DFT results

[scalar-relativistic r²SCAN] two-atom system of uncharged Rh and Re in free space, lowest electronic state found, unrestricted calculation: number of excess majority-spin electrons at a distance of 1 Å = 4, number of excess majority-spin electrons at a distance of 1.1 Å = 4, number of excess majority-spin electrons at a distance of 1.2 Å = 2, number of excess majority-spin electrons at a distance of 1.3 Å = 2, number of excess majority-spin electrons at a distance of 1.4 Å = 2, number of excess majority-spin electrons at a distance of 1.5 Å = 2